First-principles data

r2SCAN run on K2CaSn2S4 (C2/m, no. 12), +3.6% biaxial strain in the (100) plane, other dimensions held (remark: without LO-TO splitting) finished: ω_max(Γ) = 308 cm-1
PBEsol run on Mo3Ag2Cu3 (Amm2, no. 38), on the lattice of Mo3Rh2Cu3 finished: computed band gap = 0.00 eV